Formula & Symmetry & Functional & Result & measured \\
\hline
KTaSb2O6 & Pmm2 & r2SCAN meta-GGA & mass density 5.63 g/cc; E_hull (compound itself excluded from the hull) 44 meV atom⁻¹; atomization energy per atom 5.22 eV/atom & - \\
Fe2MnGeO6 & No. 146 & r2SCAN+U & mass density 5.49 g/cc & - \\
YAH (yttrium orthoaluminate) & - & r2SCAN meta-GGA & mass density 4.63 g/cc; E_hull (compound itself excluded from the hull) 113 meV atom⁻¹; atomization energy per atom 6.77 eV/atom & YAlO3 (orthorhombic, Pnma): density 5.35 g/cm³ (single crystal, undoped) \\
Fe2TiO5 (ferric titanate) & No. 36 & r2SCAN+U & mass density 4.35 g/cc; E_hull (compound itself excluded from the hull) 19 meV atom⁻¹ & Fe2TiO5 (pseudobrookite, Cmcm): density 4.406 g/cm³ (X-ray) \\
CaCo2SiO6 & C2/m & r2SCAN+rVV10 & mass density 4.38 g/cc; E_hull (compound itself excluded from the hull) 45 meV atom⁻¹; atomization energy per atom 5.72 eV/atom & - \\
W2AlLiO8 & No. 8 & r2SCAN+U & mass density 6.21 g/cc; E_hull (compound itself excluded from the hull) 38 meV atom⁻¹ & - \\
Na2PdH4 & P42/mnm & r2SCAN meta-GGA & mass density 2.87 g/cc; E_hull (compound itself excluded from the hull) 8 meV atom⁻¹; atomization energy per atom 2.53 eV/atom & - \\
Ag2HgSiTe4 & Pmn21 & r2SCAN meta-GGA & mass density 6.28 g/cc; E_hull (compound itself excluded from the hull) -5 meV atom⁻¹; atomization energy per atom 2.64 eV/atom & - \\
GaAsHBr & P3m1 & r2SCAN+rVV10 & mass density 4.16 g/cc; atomization energy per atom 2.91 eV/atom & - \\
TaTiN2 & No. 194 & r2SCAN meta-GGA & mass density 10.60 g/cc; E_hull (compound itself excluded from the hull) 70 meV atom⁻¹; atomization energy per atom 7.11 eV/atom; density of states at the Fermi energy 0.46 per eV per atom & - \\
Zn2SiO4 (zinc silicate) & No. 62 & r2SCAN meta-GGA & mass density 5.02 g/cc; E_hull (compound itself excluded from the hull) 63 meV atom⁻¹; atomization energy per atom 4.91 eV/atom & Zn2SiO4 (willemite, R-3): density 4 g/cm³ (specific gravity) \\
chalcopyrite zinc germanium nitride & - & r2SCAN meta-GGA & mass density 6.06 g/cc; E_hull (compound itself excluded from the hull) 6 meV atom⁻¹; atomization energy per atom 4.04 eV/atom & - \\